Computed values

Q: What does r²SCAN+rVV10 give for Mo3As5Te2 [#139]?
A: The theoretical density is 8.12 g/cm^3, the energy above the lowest-energy combination of other phases is 32 meV atom⁻¹ and the atomization energy per atom is 4.06 eV/atom.

Task: estimate the r2SCAN result for HfNb3Ge4Sb3Te [#99].
Answer: theoretical density 8.72 g/cm^3, energy above the lowest-energy combination of other phases 40 meV atom⁻¹, atomization energy per atom 4.69 eV/atom and Fermi-level density of states 0.32 per eV per atom

Q: What does r2SCAN give for Si3N4 [C2/m]?
A: The theoretical density is 2.75 g/cm^3, the energy above the lowest-energy combination of other phases is 113 meV atom⁻¹ and the atomization energy per atom is 5.91 eV/atom.
As measured, Si3N4 (phase not stated) has a density of 3.2 g/cm³. As measured, Si3N4 (α, P31c) has a cohesive energy of 3993.2 kJ/mol.

Q: What does r²SCAN+U+rVV10 give for Ca2NiF6 [P-3]?
A: The theoretical density is 4.14 g/cm^3 and the energy above the lowest-energy combination of other phases is 29 meV atom⁻¹.

Q: What does r2SCAN give for Zr3Ru2OsB3 [#38]?
A: The theoretical density is 9.68 g/cm^3, the energy above the lowest-energy combination of other phases is 51 meV atom⁻¹, the atomization energy per atom is 7.00 eV/atom and the Fermi-level density of states is 0.24 per eV per atom.

Task: estimate the r²SCAN+rVV10 result for Lu4In2Se7 [P21/m].
Answer: theoretical density 7.14 g/cm^3, energy above the lowest-energy combination of other phases 97 meV atom⁻¹ and atomization energy per atom 4.87 eV/atom

Q: What does r2SCAN give for antifluorite K2O?
A: The theoretical density is 2.43 g/cm^3, the energy above the lowest-energy combination of other phases is -194 meV atom⁻¹ and the atomization energy per atom is 2.68 eV/atom.
As measured, it has a density of 2.333 g/cm³ and a cohesive energy of 2.72 eV per atom (heats of formation).

Task: estimate the r2SCAN result for Ca3PbCdS5 [#8].
Answer: theoretical density 4.27 g/cm^3, energy above the lowest-energy combination of other phases 44 meV atom⁻¹ and atomization energy per atom 4.22 eV/atom